Computed values

formula, space group, case, functional, remark, result
V5CrSi2, P-4m2, -, r2SCAN meta-GGA, -, density of states within about 0.4 eV of the Fermi energy 1.064 states/eV per atom; formation energy referenced to the Pm-3n phases of V3Si and Cr3Si -21.78 meV per atom
TaMoSTe3, P3m1, "bismuth substitutional on tellurium (Bi(Te)) (site 3 of 3), 8.33% Bi", rev-vdW-DF2, "doubtful: the average over energy may be far from the value at the Fermi level itself, and can even change the other way", density of states within about 0.4 eV of the Fermi energy 0.542 states/eV per atom
W3MoSi8, P2/m, "In substituting for Si (site 1 of 4), 12.5% In", DFT (PBE), -, density of states within about 0.4 eV of the Fermi energy 0.244 states/eV per atom
LiHg3, P63/mmc, "neutral Li vacancy, under +1.2% of biaxial strain in the (0001) plane, 24-atom cell", PBE+D3, -, density of states within about 0.4 eV of the Fermi energy 0.293 states/eV per atom
SnTe2, Pa-3, -, DFT-LDA, doubtful, density of states within about 0.4 eV of the Fermi energy 0.559 states/eV per atom
Pt, Fm-3m, "neutral N interstitial, 27-atom cell", RPBE, -, density of states within about 0.4 eV of the Fermi energy 1.258 states/eV per atom
ordered Sn0.5Ge0.1Si0.4, Cm, "neutral silicon vacancy defect (v(Si)) (next to 3 Ge and 1 Sn), 30-atom cell", DFT (PBEsol), -, density of states within about 0.4 eV of the Fermi energy 0.243 states/eV per atom
hexagonal Laves phase HfCr2, -, -, r2SCAN meta-GGA, -, density of states within about 0.4 eV of the Fermi energy 0.747 states/eV per atom
TiTaNbC3, I4mm, -, r2SCAN+rVV10, -, density of states within about 0.4 eV of the Fermi energy 0.313 states/eV per atom
FeCo2Ni5, Pm, -, vdW-DF-cx, -, density of states within about 0.4 eV of the Fermi energy 1.155 states/eV per atom; spin polarization near EF -56.24 %; highest spin magnetic moment among all atomic sites 2.609 μB
In3GaN3As, Pm, -, DFT-LDA, -, density of states within about 0.4 eV of the Fermi energy 0.109 states/eV per atom
Bi3GaBr3, Pm-3m, -, DFT (PBE), -, density of states within about 0.4 eV of the Fermi energy 0.533 states/eV per atom